Simulation summary

MoW₂Nb₂Ta (space group Amm2, no. 38), (010) slab, 9.0 Å thick film by r2SCAN → surface energy 2.87 J/m^2
Cs2Ni3S4 (space group Fmmm), (110) surface, 7.6 Å film by r2SCAN → surface energy 0.79 J/m^2
SnPtO4 (space group Cmmm), (100) surface, 9.8 Å film by LDA (remark: doubtful: it includes the strain energy of another functional's geometry) → surface energy 1.84 J/m^2
ordered Cd₀.₆Zn₀.₄Te (space group I-4m2, no. 119), (100) slab, 8.9 Å thick film by PET-MAD-S 1.6 (machine-learned potential) → surface energy 0.30 J/m^2
ordered Cd₀.₂Hg₀.₂Zn₀.₆Te (space group Cm, no. 8), (010) slab, 6.6 Å thick film by r2SCAN → surface energy 0.28 J/m^2
Ni₃V₂ (space group Cmcm, no. 63), (110) slab, 8.3 Å thick film by r2SCAN → surface energy 2.65 J/m^2
MgZr2 (space group C2/m), (10-11) surface, 5.5 Å film by r2SCAN → surface energy 1.38 J/m^2
AgZr₂Sc₆ (space group P-62m, no. 189), (10-10) slab, 7.3 Å thick film by WC (remark: doubtful: it includes the strain energy of another functional's geometry) → surface energy 1.70 J/m^2
CrGe (space group P6/mmm, no. 191), (10-10) slab, 18.6 Å thick film by LDA (remark: doubtful: it includes the strain energy of another functional's geometry) → surface energy 2.11 J/m^2
AgCuHgSiS4 (space group I-4), (100) surface, 13.8 Å film by PBEsol → surface energy 0.65 J/m^2
SrCsSbBr₆ (space group P312, no. 149), (11-20) slab, 3.8 Å thick film by PBEsol → surface energy 0.18 J/m^2
CmAs (space group Fm-3m), (001) surface, 8.7 Å film by HISS (remark: doubtful: it includes the strain energy of another functional's geometry) → surface energy 0.67 J/m^2
MgPtPd4 (space group Cmmm), (010) surface, 17.4 Å film by PBEsol → surface energy 1.85 J/m^2
Au₉Ti (space group C2/m, no. 12), (010) slab, 6.0 Å thick film by HSEsol (remark: doubtful: it includes the strain energy of another functional's geometry) → surface energy 1.43 J/m^2
MgSc5Pt4 (space group P4/mmm), (101) surface, 9.8 Å film by mBEEF (remark: doubtful: it includes the strain energy of another functional's geometry) → surface energy 1.68 J/m^2
Pt₃Rh (space group Pm-3m, no. 221), (111) slab, 9.0 Å thick film by LDA (remark: doubtful: it includes the strain energy of another functional's geometry) → surface energy 2.20 J/m^2